KNaLiLaI6 (R3); MACE-MPA-0 (machine-learned potential); B0 13 GPa
Hf3Zr4CN6 (P1), neutral Zr-site vacancy (site 2 of 4), 28-atom cell; HSE12s+SOC; density of states within about 0.4 eV of the Fermi energy 0.218 states/eV per atom
Sr2In3Bi2 (C2/m); GGA-PBEsol; Debye temperature from elastic constants 101.5 K
Na2HOBr (P21/m), (010) surface, 5.6 Å film; GGA-PBEsol; E_vac − E_VBM 5.0 eV